Computed values

We ran DFT (PBEsol) on the (110) surface of Cs2GeBr6 in Fm-3m (3.8 Å film) and found that its ionization energy is 6.24 eV.
When a (100) slab of In2Al3P5 (indium aluminum phosphide) in C2 (film thickness 13.3 Å) is calculated with DFT (PBEsol), the ionization energy is 4.74 eV.
When a sheet of CaThI6 in C2/m (2 layers) is calculated with r2SCAN+D3(BJ), the ionization energy is 6.71 eV.
We ran HSE06 hybrid DFT on InGa4As2Sb3(100) surface in I-4m2 (film thickness 4.3 Å) and found that its ionization energy is 4.99 eV.